Simulation summary

crystal	symmetry	system	functional	remark	ΔEf [eV]
ZrSnTe4	Imma	Vac_{Sn}⁰ defect, 24-atom cell, chemical potentials of the pure elements	r²SCAN-L	doubtful: it includes the strain energy of another functional's geometry	1.82
RhPt3Al4	R3	Rh_{Pt}⁰ defect, 32-atom cell, chemical potentials of the pure elements	SevenNet-0 (machine-learned potential)	-	-0.10
La2Pd4NiSb3	P-4m2	Vac_{La}⁰ defect, 30-atom cell, chemical potentials of the pure elements	SevenNet-l3i5 (machine-learned potential)	-	3.65
InGa3As3Sb	R3m	neutral In vacancy, 32-atom cell, from the pure elements	SevenNet-l3i5 (machine-learned potential)	-	0.46